Relaxed structures from a DFT study of Ca on Ga's site in Ga3AlAs4 (P-43m)

They can include metastable forms and reference structures, such as a clean host or a free molecule. Learned potentials proposed many of the starting structures, and made any amorphous part.

A periodic cell (Al6As24CaGa17, charge +1), relaxed in HSE06:
48
Lattice="-5.6712 -5.6712 5.6712 -5.6712 5.6712 5.6712 -5.6712 0 -11.3425" pbc="T T T"
As -9.923 -1.492 -7.088
As -7.167 1.3 -7.026
Ga -8.51 -2.921 -5.664
Al -5.7 -0.055 -5.674
Ga -8.544 2.751 -5.675
Al -11.321 5.643 -5.666
As -9.927 -4.294 -4.276
As -7.079 -1.493 -4.257
As -4.271 1.361 -4.264
As -9.967 1.384 -4.227
Ga -8.41 0.036 -2.905
Ga -2.845 -0.046 -2.852
Ga -5.68 -2.851 -2.79
Ca -11.423 -2.455 -2.776
Ga -11.358 2.83 -2.835
As -4.25 -1.439 -1.408
As -12.75 1.383 -1.449
As -7.048 1.435 -1.425
As -9.936 4.237 -1.433
As -9.581 -1.123 -1.084
Al -5.671 -0.025 -0.013
Ga -8.52 2.823 -0.033
Ga -8.432 -2.947 0.064
Al -11.399 0.042 0.081
As -12.787 -1.476 1.39
As -7.069 -1.428 1.435
As -9.921 1.436 1.439
As -4.263 1.366 1.419
As -7.102 4.232 1.383
Ga -11.333 -2.847 2.781
Ga -2.847 -0.06 2.846
Ga -14.208 -0.033 2.788
Ga -8.508 -0.014 2.82
Ga -5.673 2.832 2.775
Ga -5.703 -2.86 2.862
As -7.086 -4.321 4.236
As -9.954 -1.425 4.202
As -12.763 1.355 4.228
As -7.098 1.437 4.208
As -4.277 4.193 4.248
Ga -8.593 -2.948 5.567
Al -5.616 0.038 5.566
Al -11.352 -0.031 5.656
Ga -8.502 2.822 5.676
As -7.436 -1.126 6.714
As -9.977 1.432 7.069
As -7.087 4.234 7.079
Ga -8.614 0.035 8.543

A periodic cell (Al6As24CaGa17, charge +3), relaxed in HSE06:
48
Lattice="-5.6712 -5.6712 5.6712 -5.6712 5.6712 5.6712 -5.6712 0 -11.3425" pbc="T T T"
As -7.534 1.021 -6.806
Ga -8.683 -2.811 -5.657
Al -5.691 -0.069 -5.652
Ga -8.693 2.814 -5.589
As -12.471 -1.743 -4.45
As -10.581 -3.654 -4.25
As -7.106 -1.504 -4.272
As -10.026 1.343 -4.185
Ga -2.881 -0.078 -2.944
Ga -8.363 0.085 -2.934
Ga -14.094 -0.117 -2.811
Ga -11.44 2.826 -2.845
Ca -11.516 -2.62 -1.774
As -6.994 1.48 -1.459
As -15.629 -1.371 -1.378
As -4.236 -1.417 -1.415
As -12.825 1.429 -1.379
As -9.981 4.212 -1.442
As -9.488 -0.946 -1.053
Al -5.641 0.018 -0.034
Ga -8.458 2.828 -0.041
Ga -8.43 -2.856 0.05
Al -11.345 0.191 0.098
As -9.949 -4.256 1.342
As -12.737 -1.445 1.327
As -6.986 -1.424 1.415
As -4.257 1.474 1.36
As -7.063 4.244 1.361
As -9.837 1.473 1.462
Ga -2.926 -0.077 2.661
Ga -5.631 -2.98 2.771
Ga -11.261 -2.796 2.793
Ga -8.42 -0.009 2.819
Ga -5.666 2.856 2.818
Ga -11.288 2.856 2.86
Ga -13.928 -0.249 3.079
As -7.172 -4.316 4.084
As -4.296 -1.481 4.118
As -9.875 -1.39 4.196
As -7.04 1.414 4.231
As -12.701 1.445 4.261
Ga -8.497 -2.894 5.53
Al -5.763 -5.516 5.637
Al -5.623 -0.05 5.566
Ga -8.461 2.815 5.625
Al -11.277 -0.033 5.659
As -9.787 1.315 7.046
As -7.061 4.261 7.018

A periodic cell (Al6As24CaGa17, net moment 1 μB), relaxed in DD-RSH-CAM with forces of up to 0.13 eV/Å left:
48
Lattice="-5.6712 -5.6712 5.6712 -5.6712 5.6712 5.6712 -5.6712 0 -11.3425" pbc="T T T"
As -7.14 1.31 -7.06
Ga -8.511 -2.913 -5.718
Al -5.735 -0.053 -5.678
Ga -8.536 2.758 -5.722
As -9.883 -4.38 -4.371
As -7.097 -1.497 -4.254
As -9.971 1.393 -4.275
As -4.28 1.364 -4.28
Ga -2.833 -0.023 -2.857
Ga -8.411 0.081 -2.919
Ga -11.342 2.837 -2.863
Ga -5.679 -2.823 -2.777
Ca -11.074 -2.621 -2.63
As -12.748 1.393 -1.49
As -4.245 -1.412 -1.403
As -7.031 1.463 -1.432
As -9.944 4.257 -1.435
As -9.519 -0.997 -1
Al -5.665 0 -0.012
Ga -8.519 2.844 -0.034
Ga -8.429 -2.92 0.071
Al -11.414 0.091 0.077
As -12.753 -1.491 1.363
As -7.056 -1.405 1.443
As -4.233 1.386 1.378
As -9.93 1.47 1.448
As -7.089 4.25 1.377
Ga -11.291 -2.815 2.794
Ga -14.185 -0.063 2.755
Ga -8.503 0.015 2.832
Ga -2.852 -0.046 2.836
Ga -5.652 2.823 2.76
Ga -5.675 -2.865 2.858
As -7.098 -4.291 4.244
As -9.923 -1.411 4.228
As -12.78 1.367 4.215
As -7.073 1.455 4.199
As -4.251 4.211 4.189
As -4.277 -1.452 4.257
Ga -8.5 -2.836 5.641
Al -11.35 -0.011 5.645
Al -5.72 0.001 5.615
Al -5.66 5.61 5.61
Ga -8.501 2.814 5.665
As -7.134 -1.367 6.987
As -9.965 1.424 7.062
As -7.089 4.248 7.062
Ga -8.531 -0.018 8.427

A periodic cell (Al6As24CaGa17, charge -1), relaxed in DD-RSH-CAM:
48
Lattice="-5.6712 -5.6712 5.6712 -5.6712 5.6712 5.6712 -5.6712 0 -11.3425" pbc="T T T"
As -7.081 -1.412 -9.928
As -9.958 -1.461 -7.048
As -7.209 1.239 -6.947
Ga -8.474 -2.881 -5.677
Ga -8.542 2.789 -5.663
Al -5.698 -0.061 -5.624
As -9.817 -4.414 -4.38
As -4.241 1.391 -4.275
As -7.085 -1.464 -4.199
As -9.951 1.405 -4.23
Ca -11.348 -2.788 -2.817
Ga -5.677 -2.83 -2.76
Ga -8.458 0.041 -2.813
Ga -2.835 -0.011 -2.837
Ga -11.342 2.834 -2.834
As -4.25 -1.4 -1.382
As -12.731 1.405 -1.438
As -7.032 1.463 -1.422
As -9.928 4.26 -1.415
As -9.768 -1.239 -1.243
Ga -8.469 -2.813 0.038
Al -5.672 0.013 0.01
Al -11.314 0.051 0.045
Ga -8.514 2.834 -0.01
As -12.725 -1.46 1.375
As -4.229 1.396 1.401
As -7.087 4.272 1.382
As -7.062 -1.4 1.457
As -9.941 1.474 1.467
Ga -11.307 -2.832 2.793
Ga -14.141 -0.058 2.797
Ga -8.503 0.03 2.835
Ga -5.658 2.844 2.76
Ga -5.701 -2.836 2.877
Ga -2.874 -0.062 2.869
As -9.946 -1.397 4.214
As -7.066 1.476 4.202
As -4.249 4.212 4.2
As -7.097 -4.283 4.272
As -12.779 1.394 4.267
Ga -8.538 -2.813 5.627
Al -5.693 0.051 5.625
Al -5.639 5.615 5.628
Al -11.338 0.012 5.661
Ga -8.494 2.833 5.679
As -7.232 -1.247 6.913
As -9.973 1.461 7.092
Ga -8.545 0.039 8.478

A periodic cell (Al6As24CaGa17, net moment 1 μB), relaxed in DD-RSH-CAM:
48
Lattice="-5.6712 -5.6712 5.6712 -5.6712 5.6712 5.6712 -5.6712 0 -11.3425" pbc="T T T"
As -7.175 1.286 -7.032
Ga -8.528 -2.91 -5.689
Al -5.729 -0.052 -5.667
Ga -8.551 2.764 -5.704
As -9.912 -4.353 -4.328
As -9.979 1.397 -4.261
As -4.28 1.367 -4.267
As -7.099 -1.487 -4.249
Ga -8.415 0.084 -2.911
Ga -5.685 -2.824 -2.776
Ga -2.839 -0.024 -2.843
Ga -11.354 2.832 -2.839
Ca -11.149 -2.602 -2.593
As -12.767 1.396 -1.464
As -4.257 -1.415 -1.398
As -7.032 1.464 -1.426
As -9.945 4.258 -1.43
As -9.52 -1.005 -1.001
Al -5.664 0.007 -0.002
Ga -8.521 2.846 -0.031
Ga -8.43 -2.92 0.078
Al -11.412 0.092 0.083
As -12.763 -1.478 1.373
As -7.056 -1.402 1.448
As -4.25 1.401 1.402
As -7.096 4.255 1.384
As -9.93 1.47 1.451
Ga -11.3 -2.81 2.796
Ga -2.871 -0.055 2.841
Ga -14.194 -0.048 2.765
Ga -8.506 0.016 2.836
Ga -5.668 2.839 2.783
Ga -5.679 -2.858 2.867
As -7.101 -4.285 4.25
As -9.931 -1.406 4.23
As -12.777 1.37 4.226
As -7.084 1.456 4.212
As -4.259 4.225 4.211
As -4.288 -1.448 4.278
Ga -8.521 -2.841 5.64
Al -5.73 0.007 5.63
Al -5.667 5.627 5.635
Al -11.352 -0.008 5.653
Ga -8.505 2.825 5.677
As -7.17 -1.356 6.978
As -9.972 1.431 7.069
As -7.088 4.246 7.08
Ga -8.545 -0.008 8.441

A periodic cell (Al6As24CaGa17, charge +1), relaxed in DD-RSH-CAM:
48
Lattice="-5.6712 -5.6712 5.6712 -5.6712 5.6712 5.6712 -5.6712 0 -11.3425" pbc="T T T"
Ga -8.507 -0.052 -8.497
As -9.916 -1.483 -7.085
As -7.138 1.318 -7.045
Ga -8.512 -2.927 -5.663
Al -5.698 -0.05 -5.681
Ga -8.535 2.743 -5.683
Al -11.322 5.643 -5.665
As -9.945 -4.287 -4.267
As -7.079 -1.488 -4.269
As -4.278 1.355 -4.259
As -9.967 1.374 -4.233
Ga -8.411 0.03 -2.903
Ga -5.682 -2.843 -2.79
Ca -11.414 -2.4 -2.788
Ga -2.844 -0.05 -2.849
Ga -11.358 2.826 -2.837
As -4.253 -1.438 -1.401
As -12.746 1.371 -1.445
As -7.042 1.428 -1.422
As -9.94 4.234 -1.43
As -9.58 -1.127 -1.071
Al -5.674 -0.03 -0.008
Ga -8.521 2.815 -0.034
Ga -8.436 -2.959 0.068
Al -11.396 0.038 0.084
As -12.794 -1.469 1.386
As -7.07 -1.43 1.434
As -9.927 1.438 1.443
As -4.271 1.361 1.423
As -7.103 4.232 1.379
Ga -11.339 -2.842 2.781
Ga -14.214 -0.028 2.792
Ga -8.512 -0.018 2.819
Ga -5.673 2.838 2.778
Ga -5.698 -2.854 2.864
As -7.082 -4.323 4.237
As -9.956 -1.429 4.208
As -12.759 1.352 4.23
As -7.097 1.433 4.205
As -4.273 4.197 4.255
Ga -8.593 -2.961 5.572
Al -5.619 0.036 5.564
Al -11.353 -0.036 5.656
Ga -8.501 2.816 5.677
As -7.441 -1.126 6.704
As -9.984 1.43 7.063
As -7.084 4.234 7.076
Ga -8.615 0.034 8.539

A periodic cell (Al6As24CaGa17, charge +3), relaxed in DD-RSH-CAM with forces of up to 0.17 eV/Å left:
48
Lattice="-5.6712 -5.6712 5.6712 -5.6712 5.6712 5.6712 -5.6712 0 -11.3425" pbc="T T T"
As -7.543 1.008 -6.798
Al -5.688 -0.071 -5.654
Ga -8.666 -2.858 -5.644
Ga -8.698 2.823 -5.6
As -12.477 -1.727 -4.4
As -7.098 -1.512 -4.285
As -10.501 -3.747 -4.195
As -10.026 1.347 -4.192
Ga -2.885 -0.066 -2.953
Ga -8.358 0.083 -2.951
Ga -14.071 -0.146 -2.838
Ga -11.439 2.827 -2.842
Ca -11.501 -2.65 -1.749
As -9.984 4.234 -1.461
As -4.234 -1.411 -1.414
As -12.822 1.414 -1.395
As -6.994 1.479 -1.449
As -9.493 -0.935 -1.07
Ga -8.461 2.845 -0.052
Ga -8.421 -2.835 0.045
Al -5.639 0.014 -0.028
Al -11.344 0.19 0.086
As -9.96 -4.236 1.329
As -12.758 -1.417 1.316
As -6.977 -1.424 1.427
As -4.262 1.472 1.365
As -7.057 4.253 1.355
As -9.84 1.476 1.452
Ga -2.934 -0.091 2.665
Ga -5.625 -2.988 2.781
Ga -11.285 -2.779 2.787
Ga -8.425 -0.006 2.818
Ga -5.668 2.858 2.821
Ga -11.288 2.857 2.863
Ga -14.028 -0.141 2.989
As -7.166 -4.322 4.103
As -4.291 -1.499 4.152
As -9.88 -1.394 4.204
As -12.712 1.447 4.248
As -7.034 1.405 4.244
Ga -8.487 -2.889 5.548
Al -5.741 -5.527 5.647
Al -5.623 -0.059 5.588
Al -11.286 -0.024 5.648
Ga -8.463 2.813 5.63
As -9.788 1.307 7.047
As -7.056 4.263 7.014
As -9.96 -1.362 9.956

A periodic cell (Al6As24CaGa17, charge +3), relaxed in DD-RSH-CAM:
48
Lattice="-5.6712 -5.6712 5.6712 -5.6712 5.6712 5.6712 -5.6712 0 -11.3425" pbc="T T T"
As -7.582 0.97 -6.791
Ga -8.699 -2.827 -5.626
Al -5.692 -0.09 -5.649
Ga -8.733 2.824 -5.576
As -12.459 -1.751 -4.424
As -7.101 -1.518 -4.263
As -10.584 -3.673 -4.18
As -10.041 1.339 -4.177
Ga -2.873 -0.07 -2.956
Ga -8.337 0.112 -2.947
Ga -14.08 -0.117 -2.816
Ga -11.448 2.823 -2.826
Ca -11.612 -2.588 -1.714
As -6.987 1.489 -1.471
As -9.981 4.227 -1.455
As -15.631 -1.352 -1.376
As -4.232 -1.405 -1.421
As -12.835 1.429 -1.356
As -9.494 -0.956 -1.085
Ga -8.455 2.837 -0.052
Ga -8.415 -2.865 0.038
Al -5.644 0.025 -0.043
Al -11.341 0.193 0.096
As -9.956 -4.254 1.321
As -12.735 -1.445 1.311
As -6.975 -1.439 1.399
As -4.269 1.48 1.353
As -7.05 4.246 1.353
As -9.829 1.47 1.459
Ga -2.932 -0.095 2.611
Ga -5.618 -2.969 2.774
Ga -11.25 -2.787 2.796
Ga -8.403 -0.018 2.805
Ga -5.664 2.862 2.831
Ga -11.284 2.852 2.856
Ga -13.965 -0.207 3.026
As -7.153 -4.314 4.093
As -4.268 -1.464 4.137
As -9.86 -1.383 4.199
As -7.029 1.398 4.234
As -12.692 1.426 4.253
Ga -8.491 -2.898 5.535
Al -5.619 -0.056 5.579
Ga -8.462 2.811 5.609
Al -5.752 -5.505 5.658
Al -11.271 -0.034 5.655
As -9.782 1.315 7.042
As -7.046 4.249 6.999
